Calculated properties

DFT (r2SCAN) gives an H that isn't a hydroxyl's at interstitial H (charge 0; with a neutral H atom or a hole on O) in non-crystalline InGaZnO₄ (remark: a learned potential made the glass; such forms are almost never the stable ones; some sites aren't minima in HSE06; most sites ionize in HSE06) a mean value of the isotropic ¹H hyperfine parameter over 17 sites of 866 MHz, a lowest ¹H A_iso among 17 sites of 398 MHz, a max. a_iso(¹H) over 17 sites of 1131 MHz, a ¹H isotropic hyperfine coupling (A_iso) scatter (1σ, N = 17 sites) of 231 MHz, an isotropic ¹H hyperfine coupling (mean over the 4 sites where it's bonded to 1 In and 1 Zn) of 636 MHz and an isotropic ¹H hyperfine coupling (mean over the 9 sites where it's bonded to 1 Zn) of 1038 MHz.